DFT results

Task: estimate the PBEsol result for a sheet of Al2SeS (on the lattice of Ga2SeS) (remark: doubtful).
Answer: electron affinity 3.92 eV

Task: estimate the r2SCAN+D3(BJ) result for a sheet of BSb.
Answer: electron affinity 4.21 eV

Q: What does PBEsol give for a sheet of Zr2S3Se?
A: The electron affinity is 5.76 eV.

Task: estimate the WC result for a sheet of Zn2NCl (remark: doubtful).
Answer: electron affinity 3.68 eV

Task: estimate the PBE+D3(BJ) result for a sheet of Bi2Te3.
Answer: electron affinity 4.37 eV

Q: What does HSE06@PBE give for a sheet of Mo2SeS3 (-1.2% uniaxial strain along a shortest lattice vector) (remark: doubtful)?
A: The electron affinity is 3.32 eV.

Task: estimate the PBE result for a sheet of HfZrO4.
Answer: electron affinity 3.27 eV

Q: What does HSE03 give for a sheet of Sn3SSe5 (+2% biaxial strain in its plane) (remark: doubtful)?
A: The electron affinity is 5.21 eV.